{"formula": "strontium magnesium molybdate", "sg": "I4/m", "case": "-1.2% uniaxial deformation along [100]", "xc": "PET-OMat-S (machine-learned potential)", "lowest optical-branch frequency at the BZ center (negative for an imaginary mode) [cm^-1]": 39.95}
{"formula": "cubic perovskite NbSrO3", "sg": "Pm-3m", "case": "under biaxial strain of +1% in the (001) plane, other dimensions fixed", "xc": "WC", "density of states within about 0.2 eV of the Fermi energy [states/eV per atom]": 0.244, "energy difference ΔE with respect to the unstrained lattice [meV/atom]": 3.587, "direction-averaged in-plane stress σip (positive for tension) [GPa]": 4.295}
{"formula": "Sn4Cu3Au", "sg": "C2/m", "case": "-0.75% (001) biaxial strain", "xc": "PBEsol", "unit cell dimension a [Å]": 12.40, "lattice parameter b [Å]": 4.162, "c lattice constant [Å]": 7.239, "density [g cm⁻³]": 9.336, "average nearest-neighbor distance [Å]": 2.580, "shortest Sn–X distance (X in the first shell) [Å]": 2.642}
{"formula": "TiMoAl2", "sg": "Pmmm", "case": "at 3 GPa", "xc": "PBEsol", "unit cell dimension a [Å]": 2.708, "lattice parameter b [Å]": 4.075, "c lattice constant [Å]": 5.421, "density [g cm⁻³]": 5.489, "average nearest-neighbor distance [Å]": 2.685, "average distance from the Mo site to its 12 nearest neighbors [Å]": 2.760}
{"formula": "molybdenum ditelluride", "sg": "Pa-3", "xc": "r2SCAN", "magnetic moment per atom [μB per atom]": 0.68}
{"formula": "CoFe3B2", "sg": "Fmm2", "case": "+0.8% (010) biaxial strain", "xc": "LDA", "magnetic moment per atom [μB per atom]": 0.88}
{"formula": "Ga2AlBN4", "sg": "P3m1", "case": "at 6 GPa", "xc": "r2SCAN", "computed minimum vertical band gap [eV]": 3.674}
{"formula": "In2TeSe", "case": "sheet, +0.75% biaxial strain in its plane", "xc": "r2SCAN", "remark": "without LO-TO splitting", "highest Γ-point phonon frequency [cm^-1]": 209}